DFT results

* LiAgTe2F10 (No. 2): r2SCAN+D4 net magnetization 0.00 μB/atom
* K2CrIr3P4 (No. 21): DFT (r2SCAN) net magnetization 0.00 μB/atom
* TaI3Br (No. 8): r2SCAN+rVV10 net magnetization 0.00 μB/atom
* MgB4 (No. 62): DFT (r2SCAN) net magnetization 0.00 μB/atom
* Ca(N3)2 (No. 2): DFT (r2SCAN) net magnetization 0.00 μB/atom
* RbMnO2 (No. 122): r2SCAN+rVV10 net magnetization 0.00 μB/atom
* U6Se5S7 (No. 38): DFT (r2SCAN) (remark: the magnetic order is undecided) net magnetization 0.67 μB/atom
* Na2CuF4 (No. 139): DFT (r2SCAN) net magnetization 0.00 μB/atom
* Fe2Ge2Se7 (No. 5): DFT (r2SCAN) net magnetization 0.00 μB/atom
* Ga2O(SO4)F2 (Cc): DFT (r2SCAN) net magnetization 0.00 μB/atom
* SrCoZnIn4 (No. 123): DFT (r2SCAN) net magnetization 0.00 μB/atom
* La2BrCl5 (No. 6): r2SCAN+rVV10 net magnetization 0.00 μB/atom